Computed values

DFT (LDA) run on Ge9Si (R3m) finished: orientationally averaged effective hole mass (harmonic average) = 0.068 m0, GH = 56.74 GPa, VRH-averaged elastic modulus E = 136.1 GPa, single-crystal elastic constant C11 = 158.2 GPa, single-crystal elastic constant C12 = 38.22 GPa
hybrid DFT (HSE06) run on gamma-CuTi-type TiAg, applied [100]–[001] shear of +3.6% finished: calculated bandgap = 0.00 eV
rVV10 run on Zr2MoSe3Te3 (P3m1) finished: mean atomic volume = 26.8 Å^3/atom
DFT-PBEsol run on LaTi2Zn (P4/mmm), at the lattice parameters of LaSc2Zn finished: mean Fermi velocity ⟨vF⟩ = 2.023 10⁵ m/s, direction-averaged Drude plasma frequency = 2.923 eV, ωp (basal plane) = 3.087 eV, ħω_p,c = 2.565 eV, direction-averaged resistivity scaling figure of merit (ρ0λ) = 15.36 10⁻¹⁶ Ω m², bulk resistivity × MFP, basal plane = 13.69 10⁻¹⁶ Ω m²